First-principles data

When the C8 Si7 Ti1(110) surface (space group F4̄3m) is calculated with HSE06, as a correction to r2SCAN+rVV10 (remark: from the mean of two faces 0.9 eV apart), the IP_HSE06 is 6.42 eV and the EA (HSE06) is 3.68 eV.
When Al2 Ge9 (space group Pmma) is calculated with r²SCAN, the density of states at the Fermi level is 0.157 per eV per atom.